Simulation summary

Task: estimate the r²SCAN result for EuB2O3F2 in Pnc2 (remark: the magnetic order is undecided).
Answer: magnetization M 0.88 μ_B/atom

Q: What does r²SCAN+U give for GeLiO$_{4}$Sb in P2$_{1}$, no. 4?
A: The density is 4.30 g/cm³ and the energy above the convex hull of competing phases is 47 meV atom⁻¹.